Calculated properties

According to r²SCAN+U, Th2Mo2O7 in Fd-3m has a net spin moment of 0.00 μ_B/atom.